{"compound": "PdNi4In", "space_group": "F-43m", "method": "GGA-PBEsol", "near-Fermi-level density of states (DOS, window half-width ≈ 0.4 eV) [states/eV per atom]": 1.184, "Voigt–Reuss–Hill shear modulus [GPa]": 69.28, "Young's modulus (Voigt–Reuss–Hill average) [GPa]": 185.6, "single-crystal elastic constant C11 [GPa]": 270.9, "single-crystal elastic constant C12 [GPa]": 153.4, "single-crystal elastic constant C44 [GPa]": 77.32}
{"compound": "Ca3Cu7Ga2", "space_group": "C2/m", "method": "GGA-PBEsol", "near-Fermi-level density of states (DOS, window half-width ≈ 0.4 eV) [states/eV per atom]": 0.465}
{"compound": "BaZnCdGa2", "space_group": "C2", "method": "HSEsol", "near-Fermi-level density of states (DOS, window half-width ≈ 0.4 eV) [states/eV per atom]": 0.380}
{"compound": "V₂TiHfGe₂", "space_group": "I4mm, tetragonal", "method": "HSE06 hybrid DFT", "near-Fermi-level density of states (DOS, window half-width ≈ 0.4 eV) [states/eV per atom]": 0.421}
{"compound": "Sn₂Ni₄Ca", "space_group": "I4/mcm, tetragonal", "system": "Pt incorporated on the Ni sublattice, 1 in 16", "method": "HSE06 hybrid DFT", "near-Fermi-level density of states (DOS, window half-width ≈ 0.4 eV) [states/eV per atom]": 0.377}
{"compound": "Pt12CoNi2", "space_group": "I4/m", "method": "TASK", "near-Fermi-level density of states (DOS, window half-width ≈ 0.4 eV) [states/eV per atom]": 1.065, "spin polarisation in the vicinity of the Fermi level [%]": -44.83, "largest single-site spin moment (m_max) [μ_B]": 2.330}
{"compound": "Ta3CrAl2C2", "space_group": "P3m1", "method": "TPSS", "near-Fermi-level density of states (DOS, window half-width ≈ 0.4 eV) [states/eV per atom]": 0.457}
{"compound": "Sn₂CuPt₉", "space_group": "P4/mmm, tetragonal", "system": "Ir incorporated on the Pt sublattice (site 4 of 4), 1 in 18", "method": "GGA-PBEsol", "near-Fermi-level density of states (DOS, window half-width ≈ 0.4 eV) [states/eV per atom]": 0.765}
{"compound": "Bi₃CuLa₅", "space_group": "P6₃/mcm, hexagonal", "system": "Hf incorporated on the La sublattice (8-fold site), 1 in 20", "method": "GGA-PBEsol", "near-Fermi-level density of states (DOS, window half-width ≈ 0.4 eV) [states/eV per atom]": 1.036}
{"compound": "MnPd14Ga", "space_group": "P4/mmm", "system": "neutral Pd vacancy (site 5 of 5), 32-atom cell", "method": "HSE06 hybrid DFT", "near-Fermi-level density of states (DOS, window half-width ≈ 0.4 eV) [states/eV per atom]": 0.514, "spin polarisation in the vicinity of the Fermi level [%]": -41.68, "largest single-site spin moment (m_max) [μ_B]": 4.459}
{"compound": "CuHf₂Si₄", "space_group": "Cmcm, orthorhombic", "method": "BEEF-vdW", "near-Fermi-level density of states (DOS, window half-width ≈ 0.4 eV) [states/eV per atom]": 0.257}
{"compound": "CaAu4Cd2", "space_group": "I4/mmm", "method": "MS-B86bl", "near-Fermi-level density of states (DOS, window half-width ≈ 0.4 eV) [states/eV per atom]": 0.302}
{"compound": "rock-salt HfC", "system": "Pd incorporated on the Hf sublattice, 12.5% Pd", "method": "TM", "near-Fermi-level density of states (DOS, window half-width ≈ 0.4 eV) [states/eV per atom]": 0.150}
{"compound": "Nb₅Si₃", "space_group": "Fmmm, orthorhombic", "system": "As incorporated on the Si sublattice (9-fold site), 1 in 12", "method": "r2SCAN+SOC", "near-Fermi-level density of states (DOS, window half-width ≈ 0.4 eV) [states/eV per atom]": 0.425}
{"compound": "Ni₂Hf₆CO", "space_group": "C2/m, monoclinic", "method": "GGA-PBEsol", "near-Fermi-level density of states (DOS, window half-width ≈ 0.4 eV) [states/eV per atom]": 0.535, "Voigt–Reuss–Hill shear modulus [GPa]": 92.85, "Young's modulus (Voigt–Reuss–Hill average) [GPa]": 236.7, "maximum zone-centre vibrational frequency of the computational cell [cm-1]": 594.2, "excess enthalpy over a mechanical mixture of Cmcm Hf₃NiC and Cmcm Hf₃NiO [meV/atom]": -23.31, "Poisson's ratio (Voigt–Reuss–Hill average)": 0.275}
{"compound": "BiIn₂Ti₅", "space_group": "I4/mmm, tetragonal", "system": "Cd incorporated on the In sublattice, 1 in 8", "method": "r2SCAN+SOC", "near-Fermi-level density of states (DOS, window half-width ≈ 0.4 eV) [states/eV per atom]": 0.917}
{"compound": "PtNi₂Zr₅", "space_group": "P-4m2, tetragonal", "method": "GGA-PBEsol", "near-Fermi-level density of states (DOS, window half-width ≈ 0.4 eV) [states/eV per atom]": 0.923}
{"compound": "Au₃Ca₄Sb", "space_group": "I4/mmm, tetragonal", "method": "r2SCAN+rVV10", "remark": "doubtful", "near-Fermi-level density of states (DOS, window half-width ≈ 0.4 eV) [states/eV per atom]": 0.425}
{"compound": "Co₅Ru₄NbTa₂", "space_group": "Pm, monoclinic", "system": "neutral Ru vacancy defect (next to 6 Co, 1 Nb, 2 Ru and 3 Ta), 24-atom cell", "method": "MVS", "near-Fermi-level density of states (DOS, window half-width ≈ 0.4 eV) [states/eV per atom]": 1.161}
{"compound": "NiPd3Al4Pb4", "space_group": "P-43m", "method": "GGA-PBEsol", "near-Fermi-level density of states (DOS, window half-width ≈ 0.4 eV) [states/eV per atom]": 0.338, "excess enthalpy over a mechanical mixture of F-43m NiAlPb and F-43m PdAlPb [meV/atom]": 0.349}
{"compound": "YbCu2", "space_group": "P63/mmc", "method": "HSE06 hybrid DFT", "near-Fermi-level density of states (DOS, window half-width ≈ 0.4 eV) [states/eV per atom]": 0.403}
{"compound": "RuTa₂", "space_group": "Cmcm, orthorhombic", "method": "r2SCAN meta-GGA", "near-Fermi-level density of states (DOS, window half-width ≈ 0.4 eV) [states/eV per atom]": 0.717}
{"compound": "Y₄As₃Te", "space_group": "P6₃/mmc, hexagonal", "system": "Se incorporated on the Te sublattice, 1 in 6", "method": "r2SCAN meta-GGA", "near-Fermi-level density of states (DOS, window half-width ≈ 0.4 eV) [states/eV per atom]": 0.247}
{"compound": "Ni₁₂Sc₂P₇", "space_group": "P-6, hexagonal", "system": "neutral Sc vacancy defect (18-fold site), 42-atom cell", "method": "GGA-PBEsol", "near-Fermi-level density of states (DOS, window half-width ≈ 0.4 eV) [states/eV per atom]": 0.552}